{"formula": "CH3C(CH3)NCCH3* → CH3C(CH2)NCCH3* + H* on Al/Cu-terminated θ-CuAl2(101)", "xc": "rev-vdW-DF2", "remark": "not checked against measurements", "reaction energy (each species adsorbed separately) [eV]": 0.06}
{"formula": "the reaction Hf(NH2)Br2* → Hf(HBr)(NH)Br* on Hf/N-terminated HfN(100)", "xc": "RPBE//rev-vdW-DF2", "remark": "this method puts whole depositions too far uphill", "reaction energy (each species adsorbed separately) [eV]": 1.98}
{"formula": "hydroxylated α-cristobalite SiO2(101) with 4.9 single silanols per nm²", "case": "reaction O-H* + O-WF5* → (O)2WF4* + HF (later ligand exchange; following O-H* + WF6 → O-WF5* + HF; the grafted W is bonded to one O of the surface), 1.63 nm² cell", "xc": "r²SCAN+rVV10", "remark": "not checked against measurements", "reaction energy (to the separated products) [eV]": 0.78, "reaction energy (to the separated products, at the best site found) [eV]": 0.58, "reaction energy (to the adsorbed products, before desorption) [eV]": 0.82, "desorption energy of the gaseous product [eV]": -0.05}
{"formula": "*CH3OH → *CH3O + *H on PF3*-precovered Rh(111), 3.0 PF3* nm⁻²", "case": "1.01 nm² cell", "xc": "r²SCAN+rVV10//rev-vdW-DF2", "remark": "not checked against measurements; the slab's lower magnetic state isn't used", "reaction energy (each species adsorbed separately) [eV]": -0.20}